* uranium nitride chloride (UNCl) (P4/nmm, no. 129), +3% uniaxial strain parallel to [001]: DFT (r2SCAN) (remark: doubtful) density of states within about 0.2 eV of the Fermi energy 0.495 states/eV per atom, DOS spin polarization near E$_{F}$ 100 %
* YRhP (I4$_{1}$md, no. 109): hybrid DFT (HSE06) density of states within about 0.2 eV of the Fermi energy 0.340 states/eV per atom
* MgAu$_{2}$CoC (P4/mmm, no. 123): LDA+SOC density of states within about 0.2 eV of the Fermi energy 0.677 states/eV per atom, maximum site-projected spin moment 0.711 Bohr magnetons, maximum on-site orbital magnetic moment (absolute value) 0.065 Bohr magnetons
* CuAl$_{8}$ (I4/mmm, no. 139): HISS density of states within about 0.2 eV of the Fermi energy 0.272 states/eV per atom
* RbIr3O6 (C2/m): MS-B86bl density of states within about 0.2 eV of the Fermi energy 0.721 states/eV per atom
* purple gold (AuAl$_{2}$), [001]–[110] shear strain: +1.5%: DFT (LDA) density of states within about 0.2 eV of the Fermi energy 0.294 states/eV per atom, Fermi velocity averaged over the Fermi surface 11.27 10⁵ m/s
* Hf$_{3}$IrAu$_{2}$Al$_{3}$ (P$\bar{6}$2m, no. 189), at 8 gigapascals: MS0 density of states within about 0.2 eV of the Fermi energy 0.431 states/eV per atom
* ScInTe$_{2}$ (R$\bar{3}$m, no. 166): DFT (LDA) density of states within about 0.2 eV of the Fermi energy 0.243 states/eV per atom, Fermi velocity averaged over the Fermi surface 2.630 10⁵ m/s